Crystal, Symmetry, Case, Method, Remark, Result, experimental value
Ca3SrNb2O9, P-3m1, -, r2SCAN, -, conduction-band effective mass 0.74 m0, -
Ag2Ga2SSe3, R3m, -, r2SCAN+D3(BJ), -, computed energy gap 0.00 eV, -
Ti3Zr, Cmmm, on the lattice of Sc3Zr, r2SCAN, doubtful, net magnetization 0.24 μB per atom, -
Mg3ZnO4, P-43m, at 8 GPa, rigid-ion Morse (force field), -, mean atomic volume 11.4 Å³ per atom, -
In2PbBi2, C2/m, -, r2SCAN, without LO-TO splitting, highest optical phonon frequency at Γ 108 cm^-1, -
Ba3GaO5, I4/mcm, -, WC, -, mean density of states in a window of roughly ±0.4 eV centred on EF 1.007 states/eV per atom, -
AgInTe2 (silver indium ditelluride), I-42m, -1% biaxial strain in the (110) plane, DD-r2SCANH, -, computed minimum vertical band gap 1.923 eV, "unstrained AgInTe2 (I-42d): smallest direct gap = 1.12 eV (300 K, absorption)"
BaSr4N2S2, C2/m, -, PBEsol+D3, -, formation enthalpy -1.52 eV/atom, -
TiRuW2N4, Pmm2, on the lattice of TiNbW2N4, r2SCAN, -, mean nearest-neighbour distance 2.129 Å; average nearest-neighbor distance at the 6-coordinate Ru site 2.277 Å, -
MoPt, Pmma, -2.4% biaxial strain in the (010) plane, PBEsol, without LO-TO splitting, highest optical phonon frequency at Γ 247 cm^-1, -
CuAgZnGeS4, I-4, on the lattice of CuAgZnSnS4, r2SCAN0, -, computed minimum vertical band gap 2.399 eV, -
Na2BaSiTe4, I-42m, -, BLYP, doubtful: it includes the strain energy of another functional's geometry, formation enthalpy -0.92 eV/atom, -